First-principles data

Q: What does DD-PBE0 on HSE06 geometries give for a C substitutional on O in c-indium(III) oxide (charge +3, spin 1/2, about C1 symmetry, nucleus: In with 3 O at 2.01 to 2.32 Å and 1 C at 2.12 Å, with the most spin) (remark: this charge is never the stable one)?
A: The quadrupole coupling eQVzz/h of ¹¹⁵In is 320 MHz and the net spin on the atom (in its Voronoi cell) is 0.251 electrons.